With optB88-vdW, we obtain for a slab model of the (100) surface of hafnium(IV) oxide (approx. thickness 7 Å, Se instead of the outermost O) (remark: doubtful) a WF of 3.97 eV.
Calculations on cobalt titanium trioxide(0001) (R3̄) (9.2 Å thin film) with WC yield a WF of 4.72 eV.
Calculations on HgSb₄(001) (P2₁/c) (9.5 Å thin film) with PBEsol yield a WF of 4.45 eV.
Calculations on Si₂CGe(112̄0) (P3m1) (10.3 Å thin film) with SCAN yield a WF of 4.48 eV.
Calculations on CaGaN(100) (P4/nmm) (8.8 Å thin film) with PBEsol yield a WF of 3.20 eV.
Calculations on a neutral gallium vacancy defect (site 3 of 3) in a sheet of gallium monotelluride (supercell size: 36 atoms) with PBE yield a WF of 5.07 eV.
With PBE, we obtain for a slab model of the (101) surface of PdZn (approx. thickness 9 Å, Hg instead of the outermost Zn) a WF of 4.58 eV.
Calculations on Ta₂TiC₃(101̄0) (P3̄m1) (10.9 Å thin film) with PBE yield a WF of 4.32 eV.
With r²SCAN, we obtain for cubic zirconium(III) nitride(001) (6.8 Å thin film) (remark: doubtful) a WF of 2.08 eV. In the lab, ZrN (Fm-3m) shows a work function of 3.9 eV.
Calculations on ordered Ga₀.₅Al₀.₅Sb(112̄0) (R3m) (6.5 Å thin film) with PBEsol yield a WF of 4.83 eV.
With LDA, we obtain for ordered NiGe₀.₅Si₀.₅(010) (P2₁/m) (5.1 Å thin film) a WF of 4.58 eV.
Calculations on FeCo₂(112̄0) (P6̄m2) (3.7 Å thin film) with r²SCAN yield a WF of 4.25 eV.
With PBE+rVV10L, we obtain for ordered Zr₀.₅Ti₀.₅Si(010) (Pmn2₁) (13.4 Å thin film) a WF of 2.73 eV.
With optB88-vdW, we obtain for TiMoSi₂(010) (P2₁/m) (9.9 Å thin film) a WF of 4.48 eV.
With PW91, we obtain for B1 scandium(III) nitride(001) (13.4 Å thin film) a WF of 3.55 eV.
Calculations on rutile iridium(IV) oxide(100) (13.5 Å thin film) with PBE yield a WF of 6.12 eV.